Simulation summary

- fluorite-type SiO2 (Fm-3m): RPA@r2SCAN total energy with respect to the Pa-3 structure 804.9 meV per atom
- hcp Ar (P63/mmc, No. 194), at 2 GPa: r2SCAN+rVV10 electron effective mass 0.49 mₑ; vs lab value: Ar (solid, Fm-3m) at ambient pressure: electron mass 0.5 m_e (from Wannier series of Xe impurity, impurity exciton spectra)
- orthorhombic RuCrSb2 (Pmc21, No. 26), spins up-down-up-down: WC calculated bandgap energy 0.00 eV
- rhombohedral TlAlF6 (R-3, No. 148): DFT-PBEsol single-crystal elastic constant C33 85.16 GPa, single-crystal elastic constant C44 49.45 GPa, isotropic aggregate VP 3.526 km/s, transverse elastic wave velocity in the polycrystal 2.248 km/s, Debye temperature from elastic constants 313.3 K
- tetragonal Ti5TaSb2 (P-4m2, No. 115), +1% uniaxial strain along [001]: MS2 (remark: doubtful: the average over energy may be far from the value at the Fermi level itself, and can even change the other way) N(E) within ~0.2 eV of EF 1.524 states/eV per atom
- C9H8ClNO3 (P-1), at 3 GPa: DFT (LDA) (remark: doubtful) direction-averaged hole mass mh (harmonic mean) 4.237 mₑ
- cubic SnZn3 (Pm-3m, No. 221), on the lattice of SnNi3: hybrid DFT (HSE06) N(E) within ~0.2 eV of EF 0.192 states/eV per atom, mean magnitude of the group velocity on the Fermi surface 19.60 10⁵ m/s
- tetragonal V5Ir4Pd (P4/mmm, No. 123): DFT (r2SCAN) V/N 13.8 Å³ per atom
- monoclinic LiIn2S3I (Cm, No. 8): DFT-PBEsol electron effective mass 0.24 mₑ
- rhombohedral KRhSe2 (R-3m, No. 166): DFT (r2SCAN) V/N 22.9 Å³ per atom
- monoclinic Cd4HgSTe4 (Cm, No. 8): DFT-PBEsol ΔEf -0.35 eV per atom
- tetragonal SnCd3SSe3 (I4mm, No. 107): MACE-MPA-0 (machine-learned potential) (remark: without LO-TO splitting) highest-frequency Γ mode without LO–TO splitting 187 cm⁻¹
- Sr2CoO2Cl2 (I4/mmm): v2-sregTM N(E) within ~0.2 eV of EF 0.129 states/eV per atom, electron spin polarization in an energy window around EF -43.27 %, maximum spin magnetic moment on a single atom 2.287 Bohr magnetons
- BaAl2SnO6 (R-3): BLYP+D3 calculated smallest direct gap 4.035 eV
- monoclinic CdSbO2F (P21/m, No. 11), -2% uniaxial strain along [010]: rev-vdW-DF2 direction-averaged hole mass mh (harmonic mean) 0.876 mₑ, E(ε) − E(0) 1.805 meV per atom, tension-positive uniaxial stress -1.825 GPa
- PtCo2CuAl4 (R-3m): LAK (remark: doubtful: it includes the strain energy of another functional's geometry) ΔEf -0.47 eV per atom